Simulation summary

Q: What does rev-vdW-DF2 give for Al1 Ca1 Ga3 O7 [P1, No. 1] (uniaxial [010] strain of +2%, laterally clamped)?
A: The calculated bandgap energy is 2.80 eV.

Q: What does MACE-MPA-0 (machine-learned potential) give for Hf2 Mo1 N4 Ti1 [P2/m, No. 10]?
A: The ΔH<sub>f</sub> is -1.40 eV/atom.